Computed values

* Ga$_5$AlAs$_2$Sb$_4$ [Pm], Sn-for-Al substitution (Sn$_{\mathrm{Al}}$), substitution level 1/4: r²SCAN computed energy gap between occupied and unoccupied states 0.000 eV
* barium strontium oxide (BaSr$_2$O) [Fd$\bar{3}$m], neutral vacant Sr site (Va$_{\mathrm{Sr}}$), relative to the pure elements, supercell of 32 atoms: GGA-PBEsol (remark: doubtful) defect formation enthalpy ΔH$_f$ 0.34 eV
* Mg5Ag4Cu [P4/mmm]: BEEF-vdW (remark: doubtful) electronic density of states near the Fermi level (within about 0.4 eV) 0.273 states/eV per atom
* ordered Cd$_{0.25}$Zn$_{0.75}$Se$_{0.5}$Te$_{0.5}$ [Cm]: HSE shortest interatomic distance 2.472 Å
* Co-Pt compound CoPt$_2$ [Cmcm], (001) slab, 5.7 Å thick film: LDA electronic density of states near the Fermi level (within about 0.2 eV) 1.465 states/eV per atom, spin polarization near E$_F$ -38.81 %, maximum local spin moment 1.945 μB
* cadmium mercury zinc telluride (Cd$_2$Hg$_3$Zn$_2$Te$_7$) [P1], Al-for-Hg substitution (Al$_{\mathrm{Hg}}$) (site 3 of 3), substitution level 1/6: GGA-PBEsol computed energy gap between occupied and unoccupied states 0.000 eV, computed maximum gap around the Fermi energy 0.202 eV
* Ce-Pd-In compound CePdIn$_4$ [Cmcm], (110) slab, 4.4 Å thick film: GGA-PBEsol work function 3.84 eV
* RuB [P63/mmc], (10-10) surface, 12.3 Å film: r²SCAN electronic density of states near the Fermi level (within about 0.2 eV) 0.374 states/eV per atom